Calculated properties

r2SCAN+rVV10 predicts that a rock-salt MgO supercell with 6 of its 16 Mg atoms replaced by Be (most favorable arrangement found, no external stress) (remark: not checked against measurements; the rock-salt cell is probably only metastable; the rock-salt cell is far from its ideal form) has a total energy referenced to 0.625 NaCl-type MgO plus 0.375 wurtzite-type BeO of 337.6 meV per formula unit.